Computed values

Sr2Rh5Bi4 (Fmmm, orthorhombic)
functional: r²SCAN
resistivity times mean free path along worst axis: 45.2 ×10⁻¹⁶ Ω m²

Ti2MoSn (Cmcm, orthorhombic)
functional: r²SCAN
colour CIELAB (L*): 78
colour CIELAB (a*): -1
colour CIELAB (b*): 2
colour CIELAB (C*): 2

BH3Se (Pmc21, orthorhombic)
functional: r2SCAN+rVV10
field gradient Vzz (B): -2.31 ×10²¹ V/m²
field gradient's asymmetry (B): 0.66
quadrupole coupling size (B): 2.27 MHz
highest NQR line (B): 1.22 MHz
field gradient Vzz (Se): -27.5 ×10²¹ V/m²
field gradient's asymmetry (Se): 0.89

Tl2OsBr2Cl4 (C2/m, monoclinic), Mössbauer hyperfine parameters of 189Os
functional: r2SCAN+rVV10
isomer shift against a source of ¹⁸⁹Ir (Os): 0.95 mm/s

Mn3Sn (Fm-3m)
functional: r²SCAN
states at Fermi level with spin-orbit coupling: 0.68 per eV per atom

Ra2MnBr6 (P21/c, monoclinic)
functional: r2SCAN+U+rVV10
energy above hull: 6 meV/atom
density: 5.41 g/cm³
formation energy with spin-orbit coupling: -2.082 eV/atom

PtCu4Zn3 (Pmma, orthorhombic)
functional: r²SCAN
mean Bader basin volume (Pt): 18.7 Å³
mean Bader basin volume (Cu): 11.9 Å³
mean Bader basin volume (Zn): 11.9 Å³

Na2ScGaBr6 (R3)
functional: r2SCAN+rVV10
hole mass (in the ab plane): 2.2 m_e
hole mass (along c): 5.1 m_e